{"compound": "Ba8La15LuO32", "space_group": "R-3m", "method": "HSE06", "magnetization M [μB per atom]": 0.00}
{"compound": "tetragonal AgAlIn4Se8", "space_group": "P-42m, #111", "method": "r2SCAN+rVV10", "magnetization M [μB per atom]": 0.00}
{"compound": "rhombohedral AsOY2", "space_group": "R-3m, #166", "method": "r2SCAN+rVV10", "magnetization M [μB per atom]": 0.00}
{"compound": "orthorhombic GaLaTe2", "space_group": "Cmcm, #63", "method": "r2SCAN+rVV10", "magnetization M [μB per atom]": 0.00}